DFT results

* Ti5Pd2NiSi8 (Pm), +2% biaxial strain in the (001) plane: GGA-PBEsol volume 14.4 Å³ per atom
* ZnHfN2 (P3m1): r²SCAN elastic constant C33 385.2 GPa, elastic constant C44 57.82 GPa, Poisson's ratio (Hill average) 0.298, longitudinal speed of sound in a polycrystal 5.895 km/s, transverse speed of sound in a polycrystal 3.164 km/s, elastic Debye temperature 458.9 K
* niobium(IV) sulfide (P-6m2), at 3 GPa: rev-vdW-DF2 volume 19.3 Å³ per atom
* γ-InSe (R3m), -1.2% biaxial strain in the (10-10) plane: r2SCAN+D3(BJ) energy relative to the unstrained cell 1.529 meV/atom, mean in-plane stress, positive in tension -0.682 GPa